Simulation summary

formula, symmetry, system, experiment, theory, result
Sn6C5Ge, P3m1, -, -, rev-vdW-DF2, volumetric mass density 6.500 g/cc; mean nearest-neighbor separation 2.238 Å; a-axis lattice constant 3.643 Å; c lattice constant 18.78 Å; mean first-shell distance at the Sn site 2.216 Å
indium(II) chloride, Pnna, -, InCl2 (orthorhombic): density 3.64 g/cm³, DFT (PBEsol), volumetric mass density 3.360 g/cc; mean nearest-neighbor separation 2.511 Å; a-axis lattice constant 7.561 Å; b-axis length 9.862 Å; c lattice constant 9.846 Å; mean first-shell distance at the In site 2.961 Å
In3NPAs, P3m1, -, -, DFT (PBEsol), volumetric mass density 5.651 g/cc; mean nearest-neighbor separation 2.368 Å; a-axis lattice constant 3.981 Å; c lattice constant 9.941 Å; mean first-shell distance at the In site 2.429 Å
Ti3SnO8, R-3, -, -, DFT (PBEsol), volumetric mass density 5.457 g/cc; mean nearest-neighbor separation 1.978 Å; a-axis lattice constant 6.990 Å; c lattice constant 8.420 Å; average nearest-neighbor distance at the 6-coordinate Ti site 1.983 Å
L10 AuNi, -, magnetic moments reversed on every other (110) plane, -, DFT (PBE), volumetric mass density 14.81 g/cc; mean nearest-neighbor separation 2.651 Å
CdPt2Se3, P-3m1, -, -, DFT-LDA, volumetric mass density 10.24 g/cc; mean nearest-neighbor separation 2.509 Å; a-axis lattice constant 7.353 Å; c lattice constant 5.123 Å; average nearest-neighbor distance at the 6-coordinate Cd site 2.838 Å
SnNbPb2O6, P4mm, -, -, DFT (PBEsol), volumetric mass density 8.274 g/cc; mean nearest-neighbor separation 2.097 Å; a-axis lattice constant 4.029 Å; c lattice constant 8.926 Å; average nearest-neighbor distance at the 6-coordinate Nb site 2.031 Å
H2CoO2, P-3m1, -, "density 3.81 g/cm³ (β, C6 type), a = 3.173, c = 4.64 Å (β, CdI2 type, X-ray diffraction)", rev-vdW-DF2, volumetric mass density 4.000 g/cc; mean nearest-neighbor separation 1.202 Å; a-axis lattice constant 3.118 Å; c lattice constant 4.583 Å; average nearest-neighbor distance at the 6-coordinate Co site 2.092 Å